| Compound | Space group | System | Theory | Bandgap (GGA-PBE) [eV] |
|---|---|---|---|---|
| breithauptite (nickel antimonide) | P63/mmc, no. 194 | compare: elements | DFT-PBE | 0.00 |